## Mo3Si (space group Pm-3n, no. 223), F randomly substituted for Mo, 6.2 per 100 lattice sites, or 8% of the Mo sites
LDA on PBEsol geometries results
remark: many defects may have changed form on relaxing
density of states at the Fermi level: 0.52 states/(eV atom)

## germanium (100) (clean p(2×2) asymmetric-dimer starting surface, HF uptake 3.1 nm⁻²), recoil ejection of H from the surface, kick along the outward normal to the H atom, which has 1 H-Ge bond to the surface and lies 0.12 Å below the highest atom, 1.28 nm² cell at 0 K
DFT-r2SCAN results
remark: Bader's method divides the host's own bonds unreliably
mean Bader charge of the Ge bonded to it (before the kick): 0.31 e